{"compound": "YPt2CdP", "space_group": "P4/nmm", "method": "LDA", "remark": "doubtful: it includes the strain energy of another functional's geometry", "formation energy from the elements [eV per atom]": -0.65}
{"compound": "LaTe2I2", "system": "atomically thin sheet", "method": "r²SCAN+SOC", "remark": "doubtful: it includes the strain energy of another functional's geometry", "formation energy from the elements [eV per atom]": -1.29}
{"compound": "Ca3Zn2O5", "space_group": "R-3m", "method": "MACE-MPA-0 (machine-learned potential)", "formation energy from the elements [eV per atom]": -2.40}
{"compound": "Pb2ZrHfO6", "space_group": "Fm-3m", "method": "PBEsol", "formation energy from the elements [eV per atom]": -2.55}